Calculated properties

A full inhibitor layer of (3-aminopropyl)triethoxysilane (bound by APTES + H* → SiC7H18NO2* + C2H6O) on methylated amorphous SiO2 (a model of SiOCH), with 2.8 Si-CH3 and 1.4 OH per nm² (1.45 nm² cell, 0.7 molecules per nm²) was studied in r²SCAN+rVV10 (remark: another form might fill its gaps; one patch of a glass that a learned potential made; the slab may have a lower form; this layer may not form), where its van der Waals surface coverage equals 0.44, its maximum gap diameter, d$_{max}$ equals 6.5 Å and its average adsorbate height above the surface (to the top atom of each molecule) equals 4.3 Å.
Within binary-encounter-Bethe (BEB) theory on Hartree-Fock orbitals with an ωB97M-V threshold, gaseous GaMe2(NHMe) (name: dimethyl(methylamido)gallium) (remark: not checked against measurements) is found to have an ionization rate constant K$_{iz}$ for Maxwellian electrons at T$_e$ = 2 eV of 4.4e-16 m³/s, an ionization rate constant K$_{iz}$ for Maxwellian electrons at T$_e$ = 3 eV of 3.1e-15 m³/s, an ionization rate constant K$_{iz}$ for Maxwellian electrons at T$_e$ = 5 eV of 1.9e-14 m³/s and an ionization rate constant K$_{iz}$ for Maxwellian electrons at T$_e$ = 10 eV of 9.8e-14 m³/s.
The reaction Hf(acac)2* + F* + Sn(acac)2(g) → Hf(acac)3* + SnF(acac)(g) at the added Hf atom (originally bonded to 6 F) on HfF$_4$(100) surface with one added formula unit of HfF$_4$ (1.52 nm² cell) was studied in ωB97M-V//r²SCAN+rVV10 (remark: not checked against measurements; a state may be metastable; crowded by its periodic images), where its reaction energy for uptake of the ligand equals -0.63 eV.
the gas-phase reaction Co(acnac)2 → Co(acnac) + acnac (acnac: 4-methylamino-3-penten-2-onato) was studied in PBE0-D3(BJ) (remark: not checked against measurements; a ground state's spin is unsure), where its bond dissociation enthalpy, ΔH_298 equals 429.4 kJ mol⁻¹ and its reaction entropy change at 298 K, 1 bar equals 209 J/(mol K).
Within r²SCAN+rVV10, a surface Hf atom (bonded to 5 O, and to F of the adsorbate; 1.0 Å below the adsorbate-free surface's top heavy atom) beside reacted NF3 (split into NO (with O from the slab, with no bond to the surface) and 3 × F (on Hf)) on bare, unpassivated ($\bar{1}$11) surface of the monoclinic polymorph of HfO$_2$ (coverage 0.76 per nm²) (remark: other products may be lower) is found to have a smallest bonded Hf–O distance of 1.99 Å, a largest bonded Hf–O distance of 2.20 Å and a distance from surface Hf to the bonded F atom of the adsorbate of 2.13 Å.
Within RPBE//rev-vdW-DF2, the reaction Mo((CH3)3CN)2(N(CH3)2)2* → Mo((CH3)3CN)(N(CH3)2)2* + (CH3)3CN* on Mo(110) precovered with 4.6 NH per nm² (1.75 nm² cell) (remark: the reactant is unbound in this method, so this means little) is found to have an energy barrier for the surface reaction from the adsorbed initial state of 0.46 eV.
the CH$_3$CH$_2$C/Co(0001) adsorption system was studied in rev-vdW-DF2, where its net atoms-in-molecules (AIM) charge of the adsorbate equals -0.41 e, its adsorption-induced work function shift Δφ for a surface area of 0.85 nm² per adsorbate equals -0.52 eV and its highest-frequency harmonic mode of the adsorbate equals 3013 cm-1.
The reaction AsH3(g) → AsH2* + H* (dissociative adsorption) at the two atoms of one dimer (bare Si and bare Si) on 2×1-reconstructed Si(001), otherwise Cl-terminated (2.36 nm² cell) was studied in RPBE//r²SCAN+rVV10 (remark: not checked against measurements), where its adsorption energy before reaction (negative if bound) equals -0.50 eV and its reaction energy relative to the separated reactants equals -1.91 eV.